Simulation summary

Within DD-PBE0 on HSE06 geometries, a pair made of a N interstitial defect and an O interstitial defect in 4H-silicon carbide (4H polytype, charge 0, spin 1/2, about Cs symmetry, nucleus: Si with 4 C at 1.84 to 1.89 Å, 2.67 Å from the atom with the most spin, mean of 2 alike) (remark: this charge is never the stable one) is found to have a spin density integrated over the atom's Voronoi cell of 0.067 electrons.
A Ru interstitial defect in monoclinic hafnium oxide [#14] (charge +3, spin 1/2, about Ci symmetry, nucleus: Hf with 7 O at 2.03 to 2.22 Å, 3.83 Å from the atom with the most spin, mean of 2 alike) was studied in r²SCAN on HSE06 geometries, where its spin density integrated over the atom's Voronoi cell equals 0.004 electrons.
Substitutional F on the O site in monoclinic HfZrO₄ (HZO) [#7] (polar orthorhombic phase, Hf and Zr in alternate (001) planes, charge 0, spin 1/2, on the O site with 1 Hf and 2 Zr at a mean 2.11 Å, about C1 symmetry, nucleus: Zr with 6 O at 2.11 to 2.39 Å and 1 F at 2.20 Å, with the most spin) was studied in HSE06 hybrid DFT, where its spin density integrated over the atom's Voronoi cell equals 0.468 electrons, its l = 0 projected spin population in the atom's PAW sphere equals 0.040 electrons, its spin-up minus spin-down p occupation in the atom's PAW sphere equals -0.001 electrons, its atomic d spin population ρd (PAW sphere) equals 0.357 electrons and its f-projected spin magnetization within the atom's PAW sphere equals 0.001 electrons.
Within DD-PBE0 on HSE06 geometries, Pd on Si's site in diamond cubic Si [Fd-3m] (charge +1, spin 1/2, about C3v symmetry, nucleus: Si with 3 Si at 2.34 Å and 1 Pd at 2.40 Å, with the most spin) is found to have a spin density integrated over the atom's Voronoi cell of 0.258 electrons.
A pair made of a H interstitial defect and a H interstitial defect in β-silicon nitride [#176] (charge -1, spin 1/2, about Cs symmetry, nucleus: Si with 4 N at 1.70 to 1.74 Å, 3.13 Å from the atom with the most spin) was studied in PBEsol on HSE06 geometries (remark: this charge is never the stable one), where its spin density integrated over the atom's Voronoi cell equals 0.031 electrons.
Within PBEsol on HSE06 geometries, a pair made of substitutional C on the O site and substitutional Ge on the Si site in alpha-quartz silica (charge 0, spin 1, about C1 symmetry, nucleus: Si with 3 O at 1.60 to 1.62 Å and 1 C at 1.79 Å, 1.79 Å from the atom with the most spin) is found to have a spin density integrated over the atom's Voronoi cell of 0.047 electrons.